DFT results

Task: estimate the r²SCAN result for an O atom (bonded to 1 In, 1 Ga and 1 Zn; 3.72 Å from the defect) at interstitial H (charge -1; as a hydroxyl; nearest metals Ga at 2.4 Å, In at 2.6 Å, Ga at 2.7 Å, Zn at 2.8 Å and In at 3.3 Å) in amorphous InGaZnO4 (remark: such values missed their lab check; a learned potential made the glass; it may ionize in a larger cell; metals trap two of the electrons, and in HSE06 such forms are almost never as stable as charge +1).
Answer: ¹⁷O NMR quadrupolar coupling parameter C_Q 5.08 MHz and asymmetry parameter η of the electric field gradient tensor 0.45